{"formula": "Mn2AlSi", "sg": "I4/mmm", "case": "(100) surface, 3.7 Å film", "xc": "HISS", "net magnetic moment [μB/atom]": 1.94}
{"formula": "Co₂Fe₈Si", "sg": "C2/m, monoclinic", "xc": "OFR2", "net magnetic moment [μB/atom]": 2.05}
{"formula": "Rh3Ni", "sg": "Fmmm", "xc": "DFT (LDA)", "net magnetic moment [μB/atom]": 0.00}
{"formula": "As₈Ca₄CuMn₅Ni₂", "sg": "Fmm2, orthorhombic", "xc": "DFT-PBEsol", "net magnetic moment [μB/atom]": 0.76}
{"formula": "Ge₃Ru₄V", "sg": "I4/mmm, tetragonal", "case": "(100) surface, slab thickness = 4.2 Å", "xc": "DFT-r2SCAN", "net magnetic moment [μB/atom]": 0.00}
{"formula": "Co3PdNi", "sg": "R3m", "case": "(11-20) surface, 8.9 Å film", "xc": "MGGAC", "net magnetic moment [μB/atom]": 1.36}
{"formula": "Cu2FeAlO4", "sg": "P-3m1", "xc": "BEEF-vdW", "net magnetic moment [μB/atom]": 0.55}
{"formula": "FeNi₃Pt₃", "sg": "R3m, rhombohedral", "xc": "DFT-r2SCAN", "net magnetic moment [μB/atom]": 0.88}